First-principles data

LaFeSi₂ (lanthanum iron silicide) (R3̄m); r2SCAN; lanthanum electric field gradient (Vzz): 1.87 ×10²¹ V/m²; EFG asymmetry parameter η at the La site: 0.13; magnitude of the La quadrupole coupling constant: 9.33 MHz; highest ν_NQR(La): 2.00 MHz; iron electric field gradient (Vzz): 5.56 ×10²¹ V/m²; EFG asymmetry parameter η at the Fe site: 0.57
intermetallic Pd₆Ag₅Zn (Cmmm); r2SCAN; zinc electric field gradient (Vzz): -1.29 ×10²¹ V/m²; EFG asymmetry parameter η at the Zn site: 0.24; magnitude of the Zn quadrupole coupling constant: 3.82 MHz; highest ν_NQR(Zn): 1.13 MHz
intermetallic La₂YScBi₄ (P2/m); r²SCAN+rVV10; yttrium electric field gradient (Vzz): -0.28 ×10²¹ V/m²; EFG asymmetry parameter η at the Y site: 0.47; scandium electric field gradient (Vzz): 0.09 ×10²¹ V/m²; EFG asymmetry parameter η at the Sc site: 0.99; magnitude of the Sc quadrupole coupling constant: 0.480 MHz; highest ν_NQR(Sc): 0.092 MHz
C₁₃H₁₁ClN₂OPt (P1̄); r²SCAN+rVV10; oxygen electric field gradient (Vzz): 13.0 ×10²¹ V/m²; EFG asymmetry parameter η at the O site: 0.24; magnitude of the O quadrupole coupling constant: 8.06 MHz; highest ν_NQR(O): 2.39 MHz; chlorine electric field gradient (Vzz): 17.3 ×10²¹ V/m²; EFG asymmetry parameter η at the Cl site: 0.24
ScNb₂C₂ (scandium niobium carbide) (C2/c); r2SCAN; scandium electric field gradient (Vzz): -1.29 ×10²¹ V/m²; EFG asymmetry parameter η at the Sc site: 0.74; magnitude of the Sc quadrupole coupling constant: 6.86 MHz; highest ν_NQR(Sc): 1.39 MHz; carbon electric field gradient (Vzz): -0.95 ×10²¹ V/m²; EFG asymmetry parameter η at the C site: 0.66
MgZnV₂O₆ (magnesium zinc vanadium oxide) (Cm); r²SCAN+U; magnesium electric field gradient (Vzz): -1.81 ×10²¹ V/m²; EFG asymmetry parameter η at the Mg site: 0.82; magnitude of the Mg quadrupole coupling constant: 8.71 MHz; highest ν_NQR(Mg): 2.37 MHz; zinc electric field gradient (Vzz): 9.52 ×10²¹ V/m²; EFG asymmetry parameter η at the Zn site: 0.53
intermetallic Zr₃WMn₈ (P1); r2SCAN; tungsten electric field gradient (Vzz): 5.96 ×10²¹ V/m²; EFG asymmetry parameter η at the W site: 0.94
intermetallic NbV₄Sn (F4̄3m); r2SCAN; niobium electric field gradient (Vzz): 0.00 ×10²¹ V/m²; vanadium electric field gradient (Vzz): -3.15 ×10²¹ V/m²; EFG asymmetry parameter η at the V site: 0.00; magnitude of the V quadrupole coupling constant: 3.96 MHz; highest ν_NQR(V): 0.848 MHz; tin electric field gradient (Vzz): 0.00 ×10²¹ V/m²
Ag₃Br₂Cl (P3m1); r²SCAN+rVV10; chlorine electric field gradient (Vzz): -1.50 ×10²¹ V/m²; EFG asymmetry parameter η at the Cl site: 0.00; magnitude of the Cl quadrupole coupling constant: 2.97 MHz; highest ν_NQR(Cl): 1.48 MHz
Sr₂Pd₆SnAs (strontium palladium tin arsenide) (R3̄m); r2SCAN; strontium electric field gradient (Vzz): -0.86 ×10²¹ V/m²; EFG asymmetry parameter η at the Sr site: 0.00; magnitude of the Sr quadrupole coupling constant: 6.32 MHz; highest ν_NQR(Sr): 1.05 MHz; tin electric field gradient (Vzz): -25.6 ×10²¹ V/m²; EFG asymmetry parameter η at the Sn site: 0.00
hexagonal close-packed krypton; r²SCAN+rVV10; krypton electric field gradient (Vzz): 0.00 ×10²¹ V/m²
La2Cu2SnSi (P-6m2); r2SCAN; silicon electric field gradient (Vzz): -1.67 ×10²¹ V/m²; EFG asymmetry parameter η at the Si site: 0.00